First-principles data

When zinc metasilicate (#161) is calculated with rigid-ion Morse (force field), the lowest zone-centre optic mode frequency (negative when imaginary) is 169.1 cm^-1.

When CdZn$_{3}$Se$_{4}$ (#121) is calculated with PET-OMat-S (machine-learned potential), the volume is 25.1 Å3/atom.